Simulation summary

α-cristobalite SiO2(101) with a single-silanol density of 4.9 nm⁻², band of the bend of OH bonded to Hf and Si (one mode per cell) at the reacting site before the step O-HfCl3* + H2Se → O-HfCl2(SeH)* + HCl (earlier: HfCl4 binds at O-H and loses Cl as HCl), simulation cell of 1.6 nm² by HSE06-D3(BJ) (remark: such values missed their lab check in r2SCAN+rVV10) => wave number (harmonic) 1125 cm^-1